Simulation summary

Within HSE06@PBE, rock-salt ZnO is found to have a theoretical E_g of 2.44 eV. Experiment gives ZnO (P63mc) a band gap of 3.2 eV (300 K).
the (100) ordered Cd0.5Zn0.5Te surface in Pmn2_1 (9.0 Å film) was studied in RPBE, where its ionization potential (IP) equals 5.31 eV.
Within r2SCAN meta-GGA, the (010) ordered Zr0.5Ti0.5Si2 surface in Amm2 (7.2 Å film) is found to have a work function φ of 4.42 eV.
CsCl-type AgY was studied in revTPSS, where its DOS within ~0.4 eV of E_F equals 0.890 states/eV per atom.